Simulation summary

- the reaction CH3OH* → CH3O* + H* on Ir(111) precovered with 13.6 F per nm², 1.03 nm² cell: harmonic transition-state theory on optB88-vdW//rev-vdW-DF2 (remark: the same calculation in rev-vdW-DF2 missed its lab check on clean surfaces' barriers) 200 °C forward rate constant, log10(k/s⁻¹) -3.1, 300 °C forward rate constant, log10(k/s⁻¹) -0.1, 400 °C forward rate constant, log10(k/s⁻¹) 2.0, log10 of the site-normalized backward rate constant in s⁻¹ at unit coverages, 300 °C 8.9
- D022 Al3Ta (I4/mmm), D022 structure: RPBE + Boltzmann transport (remark: the same calculation in r2SCAN missed its lab check) electrical resistivity due to phonon scattering at 373 K, current along a 33.3 micro-ohm cm, ρc(373 K), phonon-limited 31.7 micro-ohm cm, ρph,avg at 373 K (average over directions) 32.7 micro-ohm cm
- praseodymium-doped HfO2 in the polar Pca2_1 phase, Pr on 6.25% of cation sites with compensating V_O on 1.56% of O sites, stress-free, one quasi-random Hf30Pr2O63 cell: r²SCAN+rVV10 V per cation 33.71 Å3, mean displacement of the anions along the polar axis from the cubic fluorite positions 0.277 angstrom
- Zn substituting for Ni at the (110) twin boundary in MnP-type NiSi, 2.94 solute atoms per nm²: r²SCAN + Landauer transport (remark: this method missed its lab check on pure metals' clean boundaries; the solute changed the boundary's structure; may not be converged) segregation-induced change in GB specific resistance -0.010 fΩ m², resistance-area product 1.16 fΩ m², average electron reflection coefficient 41.3 %, Landauer G/A 0.3549 ×10¹⁵ S/m²
- the gas-phase reaction Cr(CO)5(PMe3) → Cr(CO)4(PMe3) + CO: a collision-limit estimate on PBE0-D3(BJ) (remark: not checked against measurements) log10(k∞,max/s⁻¹) at 200 °C -3.2, log10(k∞,max/s⁻¹) at 300 °C 0.5, log10(k∞,max/s⁻¹) at 400 °C 3.1
- gaseous TiCl2(OAc), name: (acetato)dichlorotitanium: ωB97M-V//ωB97X-D3(BJ) (remark: not checked against measurements) adiabatic ionisation potential (AIP) 8.12 eV
- organosilicate glass (SiCOH) with one methyl group to each Si (modelled as Si22C22O33H66), reaction Si-O + H2O → Si-OH + H-O of one molecule with one Si-O bond, at one 1.62 Å bond picked as typical, with the attacked Si bonded to 3 O and 1 C, and the leaving O to 2 Si at an angle of 168° to the bond: PBE0-D3(BJ) on r²SCAN+rVV10 geometries (remark: not checked against measurements; the glass is a bond-switching model) E(pre-reaction complex) − E(empty glass) − E(free molecule) -0.14 eV
- surface reaction SiClCH2CHCH2(a) → CH2CHCH2(a) + SiCl(a) over Ni-terminated Ni2Si(100) (δ phase, axes b < a < c): rev-vdW-DF2 (remark: the surface itself rearranges) length of the breaking C-Si bond in the transition state 2.45 angstrom, magnitude of the TS imaginary frequency with the slab atoms held fixed 144 1/cm, q_Bader(ads) at the TS 0.01 e, zero-point vibrational energy correction to the forward reaction barrier -0.04 eV
- m-HfO2(001) on a-SiO2, Hf atom (bonded to 6 O at 1.95 to 2.27 Å; 2.3 Å from the defect's centre; 1.4 Å into the monoclinic HfO2 from the interface) at an O vacancy (charge +2; 1.5 Å into the monoclinic HfO2 from the interface) in a stack: HSE06 (remark: one small model of the interface) Hf IAO charge (ground state) 1.62 e
- Si(100) (2×1) reconstructed surface with every dimer atom capped by one H, acetic acid adsorbed, 1.18 nm² cell, gas at 10 Pa: transition-state theory on optB88-vdW//r²SCAN+rVV10 (remark: not checked against measurements) log10(equilibrium coverage) of the molecularly adsorbed species at 250 °C, as a fraction of sites and with reactions neglected -8.4
- 2H-WS2 (P63/mmc) substitutionally doped with chlorine to 5.7×10²⁰ cm⁻³ (1.56% of the sulfur sites), bulk layered crystal, periodic array of neutral dopants, at the undoped r2SCAN+rVV10 lattice, no spin-orbit coupling: r²SCAN on r²SCAN+rVV10 geometries (remark: not checked against measurements) calculated energy gap of the pure host crystal 1.149 eV
- bare (110) face of tungsten, reaction MoCl5 → MoCl4* + Cl* at a full inhibitor layer of HCOOH (bound by HCOOH → CHO2* + ½ H2; 7.4 per nm²), 1.48 nm² cell: rev-vdW-DF2//r²SCAN+rVV10 (remark: not checked against measurements; from a constrained structure, not a true saddle; the inhibitors move aside, over an unknown barrier; the top may be a constrained point on the way into the layer) ETS − E(separated reactants) -0.38 eV, TS energy on the inhibited surface relative to that on the uninhibited surface, each at its best site 5.76 eV
- PtAl (P213), free-standing 1.09 nm diameter [111] nanowire, 54 atoms per repeat, as Al27Pt27: r2SCAN (remark: not checked against measurements; partly reconstructed from the ideal cut) formation energy per atom relative to the parent bulk crystal at 0 K 0.699 eV/atom, excess energy normalized by the nominal surface area at 0 K 2.10 J m-2
- the reaction Nb(CH3)2Cl* → Nb(CH3)2* + Cl* on Si-terminated NbSi2(10-12): harmonic transition-state theory on r²SCAN+rVV10//rev-vdW-DF2 (remark: the same calculation in rev-vdW-DF2 missed its lab check on barriers; a bond is so stretched that an adsorbate may be little more than its pieces) log10 of the site-normalized backward rate constant in s⁻¹ at unit coverages, 300 °C 7.5
- Mo(110), with half a layer of O in threefold hollows (2×1), intact adsorbed OH, coverage 0.89 per nm²: r²SCAN on r²SCAN+rVV10 geometries work function after adsorption 4.80 eV
- single Sc adatom on substrate-free graphene with a Stone-Wales defect: rev-vdW-DF2 on r²SCAN+rVV10 geometries (remark: the same calculation in r2SCAN+rVV10 missed its lab check) adsorption energy at the most stable site, relative to the isolated atom (positive = bound) 3.17 eV, penetration transition-state energy vs. free atom 1.41 eV, energy of the most strongly bound site measured from the adatom state on the pristine sheet -1.63 eV, energy relative to an adatom on the pristine sheet at the transition state for passing through 2.95 eV